DFT results

When the reaction Si-O + HBr → Si-Br + H-O of one molecule with one Si-O bond in porous OSG low-k dielectric (SiCOH) with Si:CH3 = 3:2 (represented by Si27C18O45H54) (mean from a sample of 3 typical bonds) is calculated with rev-vdW-DF2 on r2SCAN+rVV10 geometries (remark: the same calculation in r2SCAN+rVV10 missed its lab check on reaction energies; the glass is a bond-switching model), the net reaction energy E_rxn (reference: molecule in vacuum and empty glass matrix, negative values favorable) is 0.32 eV. When the Sn(HO2)3(OH)3²⁻ ion in water solution (octahedral, singlet, ligand bound by 3 O, protonated at O ×3; ligand, in any protonation state: peroxide) is calculated with ωB97M-V/SMD//B3LYP-D4 with 12 explicit outer waters, the total charge on the outer waters from IAO population analysis is -0.59 e.